Calculated properties

an O vacancy near the interface of amorphous HfO2 on amorphous SiO2 (5.5 Å into the amorphous HfO2 from interface 1, at a site bonded to 3 Hf) was studied in HSE06 (remark: one site in one model; this method missed its lab check), where its transition level above valence band of amorphous HfO2 (+1/0) equals 4.35 eV, its transition level below conduction band of amorphous HfO2 (+1/0) equals 1.21 eV, its transition level above valence band of amorphous SiO2 (+1/0) equals 5.09 eV and its transition level below conduction band of amorphous SiO2 (+1/0) equals 2.38 eV.